First-principles data

compound, symmetry, case, functional, result, measured
Ca₂Cd₃Se₅, "I-4m2, no. 119", -, HSE, computed min. direct gap 2.31 eV; computed SOC-corrected band gap 2.18 eV, -
Ge₃As₂Te₆, "R-3m, no. 166", -, HSE, computed E_gap 0.46 eV, -
tetragonal SrHfO₃, "I4/mcm, no. 140", Li interstitial defect (Liᵢ), "the study of a defect (r2SCAN, against HSE06's band edges)", defect formation enthalpy at mid-gap EF under the growth conditions most favourable to the defect -0.08 eV; interstitial formation energy at mid-gap (elemental reference) -0.08 eV, -
Ni₁₇O₄(AsO₆)₂(AsO₄)₄, "P2/m, no. 10", -, r2SCAN+U, computed SOC-corrected band gap 2.63 eV, -
Ba₄GeSiS₈, "Pmc2₁, no. 26", -, r²SCAN, computed E_gap 2.96 eV, -
K2PbIn2O6, Cmcm, -, HSE06 with spin-orbit coupling, computed E_gap 3.13 eV, -
As₂Te₂S, "R-3m, no. 166", -, HSE, HSE06 band gap of the free-standing monolayer 1.40 eV, -
InP, -, -, DD-r2SCANH with spin-orbit coupling, computed E_gap 1.53 eV, band gap = 1.35 eV (cubic (-43m))